* CoRh2Sn(001) surface (I4/mmm), top layer a half layer of CoSn, then 2 Rh: r2SCAN E_vac − EF 4.38 eV
* HfMgPt6(112) surface (P4/mmm), top layer HfMgPt6, then HfMgPt6: r2SCAN E_vac − EF 4.98 eV
* NdZn2 (Imma), (101) surface, ending in 2 Zn over Nd: r2SCAN E_vac − EF 4.35 eV
* Cr4CuSe8Zn(110) surface (F-43m), top layer 2 Se, then 2 Cr: r2SCAN E_vac − EF 5.68 eV
* eta-Fe3NW3(110) surface, top layer 2 W, then FeN: r2SCAN E_vac − EF 4.55 eV
* GaNi2SbTi2(112) surface (I-42d), top layer GaSb, then 2 Ni: r2SCAN E_vac − EF 4.84 eV
* AlNb2Zn3(01-12) surface (R-3m), top layer Nb, then ZnAl: r2SCAN E_vac − EF 3.57 eV
* Al2PdRu(001) surface (P4/mmm), top layer Pd, then Al: r2SCAN E_vac − EF 4.31 eV
* AgIn5La(100) surface (P4/mmm), top layer LaAgIn2, then 3 In: r2SCAN E_vac − EF 3.55 eV
* Cu3FeS4 (I-42m), (101) surface, ending in S over Cu, S and Fe: r2SCAN E_vac − EF 6.06 eV
* HfRuIrGa (F-43m), (100) surface, ending in half a plane of RuIr over HfGa: r2SCAN E_vac − EF 3.72 eV
* Co2MgSi(100) surface (P4/mmm), top layer 2 Co, then MgSi: r2SCAN E_vac − EF 4.49 eV
* HfN2Sc(0001) surface (R-3m), top layer a half layer of Sc, then N: r2SCAN E_vac − EF 3.66 eV
* Ba4Mo3O10(001) surface (I4/mmm), top layer O, then Ba: r2SCAN E_vac − EF 1.01 eV
* VCoB3 (Cmcm), (110) surface, ending in V over Co: r2SCAN E_vac − EF 4.35 eV
* Hf2Hg(001) surface (I4/mmm), top layer Hf, then Hf: r2SCAN E_vac − EF 3.68 eV